compound & symmetry & method & result \\
\hline
BaSrNiF$_{6}$ & P-31c & r²SCAN+U & avg. Bader charge (Ba) 1.75 e; avg. Bader charge (Sr) 1.71 e; avg. Bader charge (Ni) 1.48 e; avg. Bader charge (F) -0.82 e \\
Sc$_{2}$BrCl$_{3}$ & C2/m & r²SCAN+rVV10 & avg. Bader charge (Sc) 1.58 e; avg. Bader charge (Br) -0.72 e; avg. Bader charge (Cl) -0.81 e \\
Ca$_{3}$TeSe$_{2}$ & Immm & r²SCAN+rVV10 shifted to the HSE06 gap & RI (long-wavelength limit) 2.32; electronic dielectric constant 5.38; n(589 nm) 2.45; birefringence in the long-wavelength limit 0.004; birefringence at 589 nm 0.010; lowest photon energy with direct absorption coefficient α$_{dir}$ ≥ 1 μm⁻¹ 3.20 eV \\
CoSnBr6 & C2/c & r²SCAN+U+rVV10 & valence band DOS mass 9.0 mₑ; effective DOS N$_{v}$ (T = 300 K) 6.8e+20 per cm³; spacing between the uppermost valence band and the next one of like spin 0.00 eV \\